Simulation summary

Formula & Symmetry & Theory & Remark & Result \\
\hline
P2/c GdTaO4(001) on F-43m GaP(110) & - & r²SCAN+rVV10 with HSE06 band edges & 4f levels left out & valence offset (film less substrate) -3.36 eV; conduction offset (film less substrate) 0.0300 eV \\
orthorhombic lead chloride (100) with a face-centered cubic aluminum(100) overlayer & - & r²SCAN+rVV10 & this method failed a lab check: work of separation & work of separation 0.427 J/m² \\
Mn5Si3-type pentatitanium trisilicide (10$\bar{1}$1) with a C49 zirconium disilicide (021) overlayer & - & r²SCAN+rVV10 & - & work of separation 3.26 J/m²; shortest distance across 2.24 Å; contact potential 1.33 eV \\
trigonal platinum diselenide (0001) deposited on tetragonal lanthanum copper oxyselenide (100) & - & r²SCAN+rVV10 with HSE06 band edges & this method failed a lab check: a barrier's change between two metals on one substrate & electron barrier 2.09 eV; hole barrier 0.536 eV \\
F-43m InSb(110) on Fd-3m ZnAl2O4(110) & - & r²SCAN+rVV10 & - & work of separation 0.582 J/m²; shortest distance across 2.12 Å; interface dipole -0.303 eV \\
tetragonal barium tungstate (001)/tetragonal copper tungsten sulfide (001) stack & - & r²SCAN+rVV10 with HSE06 band edges & - & valence offset (film less substrate) -1.27 eV; conduction offset (film less substrate) 2.64 eV \\
zirconium diboride/boron phosphide (001) interface & - & r2SCAN & - & interface energy 2.69 J/m² \\
tetragonal lithium hydroxide (001) with a cubic magnesium sulfide (100) overlayer & - & r²SCAN+rVV10 & - & work of separation 0.339 J/m²; shortest distance across 2.08 Å; interface dipole 2.96 eV \\
lanthanum tungsten nitride (LaWN$_{3}$) & R3c & r2SCAN & - & net magnetic moment 0.00 μB/atom \\
TaN on ZnSe(001) & - & r²SCAN with HSE06 band edges & this method failed a lab check: a barrier's change between two contacts on one III–V crystal; this method failed a lab check: a barrier's change between two nitrides or other such compounds on Si or Ge & electron barrier 1.29 eV; hole barrier 1.00 eV \\
hexagonal titanium(10$\bar{1}$1) deposited on tetragonal bismuth oxychloride (001) & - & r²SCAN+rVV10 with HSE06 band edges & this method failed a lab check: a barrier's change between two metals on one substrate & electron barrier 2.08 eV; hole barrier 1.29 eV \\
rhombohedral Bi$_{2}$Te$_{2}$S(0001) with a cubic gallium phosphide (110) overlayer & - & r²SCAN+rVV10 & - & work of separation 0.277 J/m²; shortest distance across 3.51 Å; interface dipole 0.226 eV \\
scandium indium silicide (Sc$_{5}$In$_{2}$Si) & I4/mcm & r2SCAN & - & formation energy -0.57 eV/atom \\
Nowotny–Juza lithium zinc phosphide (110) with a cubic calcium selenide (100) overlayer & - & r²SCAN+rVV10 & - & work of separation 0.393 J/m²; shortest distance across 2.63 Å; interface dipole -0.261 eV \\
Pm-3m HoRh(111) on F-43m AlAs(100), fit 3 & - & r²SCAN+rVV10 with HSE06 band edges & this method failed a lab check: a barrier's change between two metals on one substrate; 4f levels left out & electron barrier 0.887 eV; hole barrier 1.09 eV \\
cubic strontium titanate (110) with a trigonal calcium iodide (0001) overlayer & - & r²SCAN+rVV10 & - & work of separation 0.251 J/m²; shortest distance across 3.35 Å; interface dipole -0.249 eV \\
tetragonal silver aluminum sulfide (101) with a fcc copper(111) overlayer & - & r²SCAN+rVV10 & this method failed a lab check: work of separation & work of separation 1.49 J/m² \\
hexagonal gallium(II) sulfide (0001) with a hexagonal aluminum nitride (0001)A overlayer & - & r²SCAN+rVV10 & - & work of separation 0.994 J/m²; shortest distance across 1.94 Å; interface dipole -0.325 eV \\
P4/mmm TiAl(101) on Pm-3m Ca3PN(100), fit 3 & - & r²SCAN+rVV10 with HSE06 band edges & this method failed a lab check: a barrier's change between two metals on one substrate & electron barrier 0.900 eV; hole barrier 0.718 eV \\
R-3m Sr2NBr(10-11) on Cc Cu2SiS3(010) & - & r²SCAN+rVV10 with HSE06 band edges & - & valence offset (film less substrate) 0.754 eV; conduction offset (film less substrate) 1.13 eV \\
In$_{x}$Ga$_{1-x}$As (x = 0.125)/In$_{0.5}$Al$_{0.4375}$Ga$_{0.0625}$As heterostructure on a (110) In$_{0.375}$Al$_{0.625}$As substrate & - & HSE06 + SOC & - & electron barrier from the first layer into the second 0.409 eV; hole barrier from the first layer into the second 0.246 eV; computed first layer's gap 0.699 eV; computed second layer's gap 1.35 eV \\
I-42d AgAlS2(101) on Pbcm CaNb2O4(100) & - & r²SCAN+rVV10 & - & work of separation 1.03 J/m²; shortest distance across 2.50 Å; interface dipole 0.895 eV \\
hexagonal CaTa$_{4}$O$_{11}$(10$\bar{1}$2) with a hexagonal cadmium(10$\bar{1}$0) overlayer & - & r²SCAN+rVV10 & - & shortest distance across 2.23 Å \\
hexagonal ruthenium(0001) with a tetragonal molybdenum disilicide (110) overlayer, lattice match 2 & - & r²SCAN+rVV10 & - & work of separation 5.33 J/m²; shortest distance across 2.36 Å; contact potential -0.912 eV \\